Computed values

Q: What does MS0 give for Li2ScInTe4 (Fdd2) (remark: doubtful: it includes the strain energy of another functional's geometry)?
A: The E_mix (ref. LiScTe2 and LiInTe2, both Pnnm) is 11.96 meV atom⁻¹.